compound & space group & case & functional & lowest optical-branch frequency at the BZ center (negative for an imaginary mode) [cm-1] \\
\hline
CsKAu2 & P4/mmm & - & PBE & 29.87 \\
CuAu-ordered GaInP2 & P-4m2 & - & PBEsol & 78.49 \\
LaGa2 & #191 & ε_biax = +0.75% in the (0001) plane & PBEsol & 48.34 \\
cubic SrTiO3 & Pm-3m & - & vdW-DF & -172.3 \\